* Ni3FeCo4 [Im-3m]: MEAM (force field) (remark: without LO-TO splitting) highest zone-center phonon frequency 329 cm⁻¹
* PdIn2 [I4/mcm]: DFT-HSE06 (remark: without LO-TO splitting) highest zone-center phonon frequency 191 cm⁻¹
* Sr2TiRuO6 [I4/m], at 5 GPa: SevenNet-l3i5 (machine-learned potential) (remark: without LO-TO splitting) highest zone-center phonon frequency 780 cm⁻¹
* LiGePSe [R3m]: DFT-HSE06 (remark: without LO-TO splitting) highest zone-center phonon frequency 432 cm⁻¹
* CdFr2Te2 [Ibam]: DFT-PBEsol (remark: without LO-TO splitting) highest zone-center phonon frequency 154 cm⁻¹
* TiNa2K2Te4 [C222], +2% biaxial strain parallel to (100): DFT-r2SCAN (remark: without LO-TO splitting) highest zone-center phonon frequency 288 cm⁻¹
* Lu2Sn2O7 [C2/m]: DFT-PBEsol (remark: without LO-TO splitting) highest zone-center phonon frequency 881 cm⁻¹
* Ga4PAsSb2 [Pmm2], +1.5% [010] uniaxial strain, lateral dimensions fixed: SevenNet-0+D3(BJ) (machine-learned potential) (remark: without LO-TO splitting) highest zone-center phonon frequency 304 cm⁻¹
* cadmium germanium phosphide chalcopyrite, -3% biaxial strain parallel to (110): DFT (LDA) (remark: without LO-TO splitting) highest zone-center phonon frequency 407 cm⁻¹
* AlB2N3 [P3m1], +1% biaxial strain parallel to (11-20): DFT-PBEsol (remark: without LO-TO splitting) highest zone-center phonon frequency 1136 cm⁻¹
* L12 HfPt3 [Pm-3m]: DFT-r2SCAN (remark: without LO-TO splitting) highest zone-center phonon frequency 165 cm⁻¹
* MgHg6Se5Te2 [R3m], -2.4% biaxial strain in the (0001) plane, other dimensions held: DFT-PBEsol (remark: without LO-TO splitting) highest zone-center phonon frequency 322 cm⁻¹
* ZrSb2O6F2 [P-3m1]: r2SCAN+D3(BJ) (remark: without LO-TO splitting) highest zone-center phonon frequency 934 cm⁻¹
* BeNaAs [P4/nmm]: PET-OMat-S+D3(BJ) (machine-learned potential) (remark: without LO-TO splitting) highest zone-center phonon frequency 535 cm⁻¹
* In3GaSe2S2 [R3m], +3% uniaxial strain along [11-20]: rVV10 (remark: without LO-TO splitting) highest zone-center phonon frequency 263 cm⁻¹
* CuNb2CS2 [P3m1], -1% biaxial strain parallel to (11-20): DFT-PBEsol (remark: without LO-TO splitting) highest zone-center phonon frequency 657 cm⁻¹